Simulation summary

DFT-LDA run on RbZnP in P-6m2 finished: hole eff. mass (directional harmonic avg.) = 0.222 mₑ
r2SCAN meta-GGA run on SrZn2F6 in C2/m (remark: doubtful) finished: hole eff. mass (directional harmonic avg.) = 5.398 mₑ
DFT (PBEsol) run on MgSiPAs in I212121 finished: hole eff. mass (directional harmonic avg.) = 0.280 mₑ, arithmetic mean of the Voigt and Reuss shear moduli = 29.35 GPa, Young's modulus (Voigt–Reuss–Hill average) = 77.06 GPa, VRH Poisson's ratio = 0.313, longitudinal sound velocity v_l (polycrystalline) = 6.003 km s⁻¹, isotropic aggregate V_S = 3.134 km s⁻¹
r2SCAN meta-GGA run on AgCdGaSe3 in Cc (remark: doubtful) finished: hole eff. mass (directional harmonic avg.) = 0.808 mₑ